Computed values

Compound; Symmetry; System; Theory; Electronic DOS in a window of about ±0.2 eV centered on the Fermi energy [states/eV per atom]; Average Fermi velocity [10⁵ m/s]
PtGe2; Fm-3m; on the lattice of PtSn2; WC; 0.564; 6.956